Compound & Space group & System & Method & Remark & Result \\
\hline
Ti2GeN & R-3m & (11-20)-oriented surface, 4.5 Å slab & PBEsol+DMFT & - & largest local d moment surviving at long times in the paramagnet 0.238 μB; largest instantaneous d-electron local moment 1.565 μB; quasiparticle mass renormalization 1.277 \\
Pd2InO4 & C2/c & - & PBEsol+DMFT & - & largest local d moment surviving at long times in the paramagnet 0.036 μB; largest instantaneous d-electron local moment 1.030 μB \\
Mn2Ga2Se5 & P-3m1 & sheet, 1 layer & PBEsol+DMFT & not the ground state & largest local d moment surviving at long times in the paramagnet 4.477 μB; largest instantaneous d-electron local moment 4.521 μB \\
Co3Ag & P-6m2 & Mg-for-Ag substitution (Mg_Ag), site fraction 1/9 & PBEsol+DMFT & - & largest local d moment surviving at long times in the paramagnet 1.099 μB; largest instantaneous d-electron local moment 1.718 μB \\
NbWV2S8 & P3m1 & Y-for-Nb substitution (Y_Nb), site fraction 1/4 & PBEsol+DMFT & - & largest local d moment surviving at long times in the paramagnet 0.541 μB; largest instantaneous d-electron local moment 1.829 μB \\
Ti2IrCo2PtAl2 & P-4m2 & - & PBEsol+DMFT & - & largest local d moment surviving at long times in the paramagnet 0.972 μB; largest instantaneous d-electron local moment 1.595 μB; quasiparticle mass renormalization 2.868 \\
La2Ru3Co & R-3m & neutral O in an interstitial position (O_i), supercell of 24 atoms & PBEsol+DMFT & - & largest local d moment surviving at long times in the paramagnet 0.545 μB; largest instantaneous d-electron local moment 1.581 μB \\
CdI2-type SiS2 & P-3m1 & Nb substituting for Si, 1 in 9 & PBEsol+DMFT & - & largest local d moment surviving at long times in the paramagnet 0.590 μB; largest instantaneous d-electron local moment 1.677 μB \\
TiIr4Zn2Ga & P4/mmm & neutral Ga vacancy, 32-atom cell & PBEsol+DMFT & - & largest local d moment surviving at long times in the paramagnet 0.047 μB; largest instantaneous d-electron local moment 1.526 μB \\
Fe2Co & I4/mmm & (110)-oriented surface, 4.0 Å slab & PBEsol+DMFT & - & largest local d moment surviving at long times in the paramagnet 2.531 μB; largest instantaneous d-electron local moment 2.759 μB \\
FeIr4Rh3 & C2/m & (010)-oriented surface, 4.0 Å slab & PBEsol+DMFT & - & largest local d moment surviving at long times in the paramagnet 2.639 μB; largest instantaneous d-electron local moment 2.861 μB \\
MnFe3Co & Imm2 & - & PBEsol+DMFT & - & largest local d moment surviving at long times in the paramagnet 0.815 μB; largest instantaneous d-electron local moment 2.205 μB; quasiparticle mass renormalization 1.964 \\
HfTi2Se & - & (110) film, about 10 Å thick (on the ordered crystal's own axes) & PBEsol+DMFT & - & largest local d moment surviving at long times in the paramagnet 0.296 μB; largest instantaneous d-electron local moment 1.696 μB; quasiparticle mass renormalization 1.203 \\
Ru2Co & P-6m2 & - & PBEsol+DMFT & - & largest local d moment surviving at long times in the paramagnet 0.587 μB; largest instantaneous d-electron local moment 1.631 μB; quasiparticle mass renormalization 1.665 \\
Co2Pt6Ni & Fmmm & (010)-oriented surface, 5.6 Å slab & PBEsol+DMFT & - & largest local d moment surviving at long times in the paramagnet 1.696 μB; largest instantaneous d-electron local moment 1.983 μB \\
MoPt3 & P63/mmc & - & PBEsol+DMFT & - & largest local d moment surviving at long times in the paramagnet 0.216 μB; largest instantaneous d-electron local moment 1.801 μB; quasiparticle mass renormalization 1.120 \\
alpha-TiAu & - & - & PBEsol+DMFT & - & largest local d moment surviving at long times in the paramagnet 0.121 μB; largest instantaneous d-electron local moment 1.657 μB \\
Fe2Co3Ga & C2/m & - & PBEsol+DMFT & - & largest local d moment surviving at long times in the paramagnet 2.255 μB; largest instantaneous d-electron local moment 2.578 μB \\
ZrNi8Zn3 & P3m1 & - & PBEsol+DMFT & - & largest local d moment surviving at long times in the paramagnet 0.168 μB; largest instantaneous d-electron local moment 0.998 μB \\
molybdenum iron boride & P4/mbm & Zn-for-Fe substitution (Zn_Fe), site fraction 1/6 & PBEsol+DMFT & - & largest local d moment surviving at long times in the paramagnet 1.493 μB; largest instantaneous d-electron local moment 2.149 μB \\
RhAl8 & I4/mmm & (100)-oriented surface, 4.2 Å slab & PBEsol+DMFT & - & largest local d moment surviving at long times in the paramagnet 0.085 μB; largest instantaneous d-electron local moment 1.150 μB; quasiparticle mass renormalization 1.023 \\
Co3C2Se2O10 & C2/m & Fe-for-Co substitution (Fe_Co) (site 1 of 2), site fraction 1/6 & PBEsol+DMFT & - & largest local d moment surviving at long times in the paramagnet 3.853 μB; largest instantaneous d-electron local moment 3.873 μB \\
AuRhGeSe4 & Imma & - & PBEsol+DMFT & - & largest local d moment surviving at long times in the paramagnet 0.000 μB; largest instantaneous d-electron local moment 1.194 μB \\
Mn2FeSi & I4/mmm & Al-for-Si substitution (Al_Si), site fraction 1/8 & PBEsol+DMFT & - & largest local d moment surviving at long times in the paramagnet 2.404 μB; largest instantaneous d-electron local moment 2.836 μB \\